Task: estimate the r2SCAN result for a N-for-O substitution paired with a Si-for-Y substitution in cubic Y2O3 [No. 206] (charge -2, on the Y site with 6 O at 2.25 to 2.33 Å, atom: Y with 5 O at 2.24 to 2.38 Å, 1 N at 2.40 Å and 1 Si at 2.89 Å, 2.4 Å from the defect).
Answer: Y Bader charge q (ground state) 2.12 e and Y Bader charge variation ΔQ with respect to the perfect lattice -0.08 e